First-principles data

r2SCAN predicts that Ti<sub>8</sub>Ru (#139) (at 12 GPa) has an average volume per atom of 15.2 Å3/atom.